Calculations on (NH4)6Sb4(SO4)3F12 (space group #143) with DFT (LDA) yield a lattice constant a of 16.628 Å and a lattice constant c of 7.299 Å. In the lab, it shows a = 16.993, c = 7.514 Å (trigonal, single crystal, 153 K, X-ray diffraction).